Simulation summary

formula  symmetry  theory  remark  result
tetragonal zirconium tetrafluoride  P4_2/m, no. 84  r2SCAN + spin-orbit coupling  -  SOC-induced valence-band spin splitting 0.00 meV; α (VB spin splitting) 0.00 eV Å; conduction-band spin splitting 0.00 meV; linear spin-splitting coefficient of the conduction band 0.00 eV Å
KCeCu2F8  I422  r2SCAN+U  -  site-projected magnetic moment of Ce -0.81 μB; site-projected magnetic moment of Cu 0.72 μB; site-projected magnetic moment of F 0.05 μB
triclinic C19H16O2  P-1, no. 2  r2SCAN+rVV10  -  mh at 14° to [001] 3.6 mₑ; hole effective mass at 16° from the normal to the bc plane 9.9 mₑ; hole effective mass at 28° from [1−10] 48 mₑ
monoclinic chromium thiophosphate  C2/m, no. 12  r2SCAN+rVV10  -  b-axis hole effective mass 0.32 mₑ; mh at 6° to [001] 0.65 mₑ; hole effective mass at 6° from the normal to the bc plane 7.6 mₑ
triclinic C6H8Cu2Mo3N6O10  P-1, no. 2  r2SCAN+rVV10  -  shear modulus 11.3 GPa; E 30.0 GPa; Poisson's ratio (μ) 0.33; D_calc 3.17 g/cm^3; bulk modulus B 26.1 GPa; universal anisotropy index (5G_V/GR + KV/KR − 6) 3.0
MnOF2  P21/c  r2SCAN+U  -  compression modulus 36 GPa
tetragonal Sr2CoGaN  P4/mmm, no. 123  r²SCAN  -  n(N 2p) per atom summed over filled states 4.5; occupied N 2p band center relative to the Fermi level -3.94 eV
monoclinic CHLiO2  C2/c, no. 15  r2SCAN+rVV10  -  density of states effective mass for electrons 4.0 mₑ; effective density of states at the conduction band edge at 300 K 2e+20 cm^-3; energy separation between the two lowest conduction bands 0.00 eV; valence-band hole effective mass 24 mₑ; mh* (DOS) 14 mₑ; effective density of states in the valence band at 300 K 1.3e+21 cm^-3
orthorhombic Ce3InS6  P2_12_12, no. 18  r²SCAN  -  minimum In–S interatomic distance 2.46 Å; minimum Ce–S interatomic distance 2.84 Å
orthorhombic SmGaSb2  C222_1, no. 20  r2SCAN+rVV10  -  44 component of the elastic stiffness tensor in Voigt notation 33.0 GPa; 55 component of the elastic stiffness tensor in Voigt notation 62.5 GPa; 66 component of the elastic stiffness tensor in Voigt notation 36.2 GPa
monoclinic Bi2MgAlO6  P2_1/c, no. 14  r²SCAN  -  Drude plasma energy ħΩ_p 1.49 eV; rms Fermi velocity ⟨v_F²⟩^(1/2) 1.55 ×10⁵ m/s; resistivity–mean free path product (ρλ) 37.1 ×10⁻¹⁶ Ω m²; minimum plasma frequency 1.05 eV; largest principal value of ωp 2.04 eV; ρλ product along the best axis 20.9 ×10⁻¹⁶ Ω m²
Au7Al3  P63mc  r²SCAN  -  Re εr at 633 nm wavelength -12; imaginary dielectric function ε2(633 nm) 20
rhombohedral K3Ho3US8  R-3m, no. 166  HSE  4f levels left out  theoretical direct band gap 2.78 eV
CaLa5Pt6  Immm  r²SCAN  -  EFG Vzz (Ca) 0.55 ×10²¹ V/m²; Ca-site field-gradient asymmetry parameter 0.80; magnitude of the Ca quadrupole coupling constant 0.545 MHz; highest NQR transition frequency for Ca 0.109 MHz
tetragonal Ba4Sc3O10  I4/mmm, no. 139  r²SCAN  -  avg. Bader charge (Ba) 1.57 e; avg. Bader charge (Sc) 2.07 e; avg. Bader charge (O) -1.25 e
triclinic C7H5LaO7S  P-1, no. 2  r2SCAN+rVV10  -  magnitude of the S quadrupole coupling constant 6.50 MHz; highest NQR transition frequency for S 3.33 MHz
CsNaHfBr6  P-31c  r2SCAN+rVV10  -  heat of formation -1.7 eV/atom
SrRuZnP  P4/nmm  r²SCAN  -  avg. Bader charge (Sr) 1.38 e; avg. Bader charge (Ru) -0.18 e; avg. Bader charge (Zn) -0.48 e; avg. Bader charge (P) -0.72 e
monoclinic lutetium chloride  C2/m, no. 12  r2SCAN+rVV10  -  n(Lu 5d) per atom summed over filled states 1.7; n(Lu 4f) per atom summed over filled states 14; centre of gravity of the occupied Lu 4f states with respect to the top of the valence band -2.61 eV; n(Cl 3p) per atom summed over filled states 5.4; centre of gravity of the occupied Cl 3p states with respect to the top of the valence band -1.38 eV
monoclinic Sr2BiZrO6  P2_1/c, no. 14  r²SCAN  -  ε″ (interband, 3 eV) 0.92; ε″ (interband, 5 eV) 1.5
Na2CeCuF8  P-1  r²SCAN  -  energy above hull (E_hull) 36 meV atom⁻¹; cohesion energy 4.54 eV/atom; D_calc 4.15 g/cm^3
AgVF6  R-3  r²SCAN  -  energy separation between the two highest valence bands 0.00 eV
triclinic C15H13N5O  P-1, no. 2  r2SCAN+rVV10  -  heat of formation 0.2 eV/atom
hexagonal CaLa2Mg6  P6/mmm, no. 191  r²SCAN  -  Re εr at 633 nm wavelength -14; imaginary dielectric function ε2(633 nm) 18
tetragonal MgGaVO4  P4_122, no. 91  r²SCAN  -  site-averaged V spin moment (incl. induced contributions) 1.91 μB
monoclinic La2CoGeN  P2_1/m, no. 11  r²SCAN  -  compression modulus 79 GPa
Ca3AgAu4  P4/mmm  r²SCAN  -  ε″ (interband, 0.5 eV) 78; ε″ (interband, 0.75 eV) 42; ε″ (interband, 1 eV) 20; ε″ (interband, 1.25 eV) 12; ε″ (interband, 1.5 eV) 9.2; ε″ (interband, 2 eV) 14
monoclinic Sr2LaAl2Sb4  C2/m, no. 12  r2SCAN+rVV10  metallic, and in good metals electrons carry most of the heat  Pugh's ratio B/G 2.35; longitudinal speed of sound 3.49 km s⁻¹; transverse sound velocity 1.82 km s⁻¹; average elastic wave velocity vm 2.03 km s⁻¹; Debye characteristic temperature 193 K; minimum lattice thermal conductivity 0.40 W/m·K
triclinic AuO(OH)  P-1, no. 2  HSE  -  theoretical E_gap 2.4 eV
SiP4H8  P21/c  r2SCAN+rVV10  -  energy above hull (E_hull) 22 meV atom⁻¹; cohesion energy 2.93 eV/atom; D_calc 1.41 g/cm^3
tetragonal Ti5VGa2  P-4m2, no. 115  r²SCAN  -  theoretical E_gap 0.0 eV
FeSeS  P213  r²SCAN  -  avg. Bader charge (Fe) 0.71 e; avg. Bader charge (Se) -0.17 e; avg. Bader charge (S) -0.53 e